Calculated properties

compound & system & theory & remark & transition-state destabilisation relative to the clean surface, both energies referenced to the gas (positive = less stable) [eV] \\
\hline
reaction CO* → C* + O* on Mo(110) precovered with 2.3 acac per nm² & 1.75 nm² cell, acac: acetylacetonate & r²SCAN+rVV10//rev-vdW-DF2 & the same calculation in rev-vdW-DF2 missed its lab check on clean surfaces' barriers; the layer has a lower arrangement that the search missed; the clean surface's cell may differ in width & -0.11 \\
N$_{2}$H$_{4}$(ads) → NH$_{2}$NH(ads) + H(ads) on MeCp-covered Ir(211) (1.6 MeCp/nm²) & lateral cell area: 1.82 nm² & RPBE//rev-vdW-DF2 & the clean surface's cell may differ in width & 0.38 \\
elementary step HI* → H* + I* on O/Ru(0001) (O precoverage 11.8 nm⁻²) & lateral cell area: 1.02 nm² & RPBE//rev-vdW-DF2 & the clean surface's value is doubtful; the saddle is mainly another motion than the bond's breaking & 0.60 \\
HCOOH(ads) → COOH(ads) + H(ads) on MeCp-covered Rh(111) (1.9 MeCp/nm²) & lateral cell area: 1.57 nm² & optB88-vdW//rev-vdW-DF2 & the same calculation in rev-vdW-DF2 missed its lab check on clean surfaces' barriers; the clean surface's cell may differ in width; the clean surface's value is doubtful & 0.00 \\
reaction Si2H6* + F* → SiH3SiH2* + HF* on Si-terminated MnP-type RhSi(011) (axes b < a < c) precovered with 10.1 F per nm² & lateral cell area: 1.58 nm² & optB88-vdW//rev-vdW-DF2 & the same calculation in rev-vdW-DF2 missed its lab check on clean surfaces' barriers; the layer has a lower arrangement that the search missed; the barrier may be too high, as the path starts above the reactants' lowest state; the surface itself rearranges; the layer rearranges into a lower form than its reference; may include a further rebuilding of the surface; a lower path, on which other bonds change too, may exist; the clean surface was searched harder than the layer; the clean surface's value is doubtful & 2.02 \\
reaction SiCl$_{4}$* → SiCl$_{3}$* + Cl* on Ni-terminated δ-Ni$_{2}$Si(100) (axes b < a < c) precovered with 3.8 SiCl per nm² & lateral cell area: 1.05 nm² & RPBE//rev-vdW-DF2 & the saddle is mainly another motion than the bond's breaking; the clean surface's value is doubtful & 0.44 \\